Relaxed structures from a DFT study of Co at the coincidence interface of Ru(0001) with Ti(0001)

They can include metastable forms and reference structures, such as a clean host or a free molecule. Learned potentials proposed many of the starting structures, and made any amorphous part.

A slab (CoRu96Ti52, net moment 13.5 μB), relaxed in r2SCAN with the first 29 atoms held:
149
Lattice="10.8168 0 0 -5.4084 9.3676 0 0 0 32.56" pbc="T T F"
Ti 4.628 0.299 13.322
Ti 7.493 0.902 13.322
Ti -0.381 1.521 13.312
Ti 2.62 2.539 13.312
Ti 5.489 3.175 13.334
Ti 8.312 3.745 13.309
Ti 0.238 4.629 13.312
Ti 3.227 5.357 13.309
Ti 6.235 6.019 13.253
Ti -1.747 6.795 13.334
Ti 1.174 7.487 13.322
Ti 4.145 8.086 13.334
Ti -3.652 8.955 13.309
Ru 4.827 2.066 15.428
Ru 7.557 2.175 15.438
Ru 6.242 4.485 15.444
Ru -3.258 6.792 15.444
Ru -0.456 6.776 15.428
Ru 2.244 6.795 15.438
Ru 4.903 6.78 15.444
Ru -1.915 9.086 15.438
Ru 3.516 9.214 15.428
Ru 2.104 2.04 15.521
Ru -0.555 2.217 15.521
Ru 0.929 4.432 15.521
Ru 3.573 4.399 15.46
Ru -1.849 4.524 15.46
Ru -4.655 9.133 15.46
Ru 0.826 9.141 15.472
Ti -3.43 7.743 5.437
Ti -0.022 0.139 6.487
Ti 2.917 0.881 6.514
Ti 5.836 1.351 6.525
Ti 8.751 2.158 6.531
Ti 0.849 2.974 6.485
Ti 3.757 3.668 6.546
Ti 6.655 4.28 6.472
Ti -1.253 5.044 6.453
Ti 1.599 5.859 6.506
Ti 2.502 8.62 6.493
Ti 4.843 6.679 6.586
Ti -0.715 7.982 6.617
Co -3.12 6.286 7.043
Ti -3.685 8.666 8.399
Ti 3.294 5.399 8.627
Ti 4.529 0.293 8.741
Ti 7.517 0.973 8.678
Ti -0.324 1.739 8.694
Ti 2.439 2.451 8.703
Ti 5.418 3.09 8.656
Ti 8.336 3.875 8.654
Ti 0.423 4.582 8.675
Ti 1.223 7.539 8.664
Ti 4.162 8.247 8.693
Ti -1.61 6.684 8.841
Ti 6.187 5.931 8.852
Ti 2.851 0.738 11.013
Ti 8.767 2.152 11.039
Ti 3.812 3.656 10.996
Ti 6.707 4.261 11.032
Ti -1.294 5.048 11.047
Ti 1.632 5.776 11.033
Ti 4.491 6.49 11.025
Ti -3.335 7.304 10.981
Ti -5.374 9.322 10.994
Ti 5.827 1.469 11.058
Ti 0.832 2.928 11.086
Ti -0.401 7.954 11.073
Ti 2.496 8.65 11.057
Ru 2.172 0.527 17.631
Ru 4.87 0.539 17.597
Ru 7.576 0.572 17.597
Ru 10.276 0.572 17.624
Ru 0.825 2.897 17.649
Ru 3.521 2.876 17.624
Ru 6.21 2.894 17.599
Ru 8.915 2.914 17.63
Ru -0.506 5.242 17.623
Ru 2.203 5.25 17.63
Ru 4.882 5.237 17.608
Ru 7.587 5.24 17.608
Ru -1.865 7.561 17.599
Ru 0.844 7.58 17.597
Ru 3.538 7.603 17.598
Ru 6.232 7.581 17.609
Ru -0.539 2.12 19.728
Ru 2.179 2.103 19.728
Ru 4.882 2.107 19.71
Ru 7.574 2.121 19.715
Ru -1.88 4.468 19.72
Ru 0.834 4.466 19.728
Ru 3.539 4.453 19.72
Ru 6.234 4.457 19.716
Ru -3.231 6.8 19.716
Ru -0.52 6.804 19.71
Ru 2.187 6.806 19.715
Ru 4.88 6.8 19.715
Ru -4.592 9.136 19.72
Ru -1.878 9.129 19.715
Ru 0.825 9.141 19.712
Ru 3.521 9.145 19.71
Ru 2.175 0.553 21.87
Ru 4.879 0.553 21.863
Ru 7.582 0.558 21.863
Ru 10.288 0.556 21.87
Ru 0.824 2.897 21.865
Ru 3.527 2.897 21.87
Ru 6.229 2.899 21.871
Ru 8.934 2.899 21.871
Ru -0.527 5.239 21.87
Ru 2.179 5.24 21.871
Ru 4.88 5.24 21.87
Ru 7.583 5.239 21.871
Ru -1.881 7.578 21.871
Ru 0.826 7.582 21.863
Ru 3.531 7.583 21.87
Ru 6.233 7.58 21.871
Ru -0.53 2.116 24.013
Ru 2.175 2.115 24.013
Ru 4.88 2.114 24.009
Ru 7.582 2.116 24.01
Ru -1.88 4.459 24.013
Ru 0.824 4.458 24.013
Ru 3.528 4.456 24.014
Ru 6.232 4.458 24.014
Ru -3.233 6.8 24.014
Ru -0.528 6.801 24.009
Ru 2.176 6.8 24.01
Ru 4.879 6.799 24.014
Ru -4.587 9.142 24.014
Ru -1.88 9.141 24.01
Ru 0.823 9.142 24.01
Ru 3.526 9.142 24.009
Ru 2.175 0.555 26.056
Ru 4.882 0.555 26.055
Ru 7.583 0.554 26.056
Ru 10.288 0.555 26.056
Ru 0.824 2.897 26.054
Ru 3.528 2.896 26.056
Ru 6.235 2.896 26.057
Ru 8.937 2.898 26.056
Ru -0.527 5.24 26.057
Ru 2.177 5.238 26.056
Ru 4.881 5.238 26.057
Ru 7.585 5.24 26.057
Ru -1.879 7.583 26.057
Ru 0.823 7.583 26.055
Ru 3.526 7.58 26.057
Ru 6.231 7.581 26.056
